Calculated properties

[r²SCAN] YSc7B16 (P6/mmm): magnetic moment = 0.00 μB per atom
[r2SCANh] Be₈Cd₈Si₁₆BiAs₃₁ (P1): calculated band gap with spin-orbit coupling = 1.63 eV, density = 4.77 g/cm³, energy above competing phases = 59 meV/atom
[RPBE] ScIr₃B₂ (P6/mmm), (303̄1) slab: adsorption energy of O by RPBE = -1.314 eV, adsorption energy of OOH by RPBE = 1.49 eV, adsorption energy of O less that of OOH by RPBE = -2.81 eV
[HSE06] Sr2CaTeO6 (P21/c): calculated least direct gap = 5.48 eV
[r²SCAN] Ru₂CrSn (Fm3̄m): magnetic moment = 0.00 μB per atom
[r²SCAN] monoclinic As₂Se₃: electronic permittivity by r2SCAN = 9.02; vs experimental value: As2Se3 (phase not stated): electronic permittivity 10.5 (along a, 300 K)
[a hydrogen-like model (on r2SCAN's band mass)] CuAsSe (Pbcn), V_As defect (remark: a hydrogen-like estimate): defect's acceptor level by HSE06, above the valence-band top = 0.02 eV
[r²SCAN] CaCuSb (P6₃/mmc): magnetic moment = 0.00 μB per atom
[r2SCAN+rVV10] Li₂PdSb (F4̄3m): volume = 15.8 Å³ per atom
[r2SCAN+rVV10] Cr₄ZnGaC₂ (P6̄m2): magnetic moment = 0.00 μB per atom
[r²SCAN] BaSrLa₈Si₆O₂₆ (P3): formation energy = -3.55 eV per atom
[r2SCAN, averaged at 300 K, over all directions] Cu₃Ta₇O₁₉ (P6₃/m): mean hole mass = 3.90 mₑ
[DD-RSH-CAM with spin-orbit coupling] cristobalite-like GeSe₂ (I4̄2d): calculated excess of the least direct gap over the band gap by DD-RSH-CAM = 0.36 eV
[HSE06] rhombohedral KNbO₃: calculated least direct gap = 4.63 eV, calculated band gap with spin-orbit coupling = 3.65 eV
[r²SCAN] Li₃Pu₂Rh₄ (I4/mmm) (remark: the magnetic order is undecided): magnetic moment = 0.00 μB per atom
[the study of a defect (r2SCAN, along one configuration coordinate)] Mg6NiO8 (Fm-3m), Ga on Mg's site: width of the defect's emission band at half its height, at 300 K = 0.60 eV, defect's Huang-Rhys factor = 13.1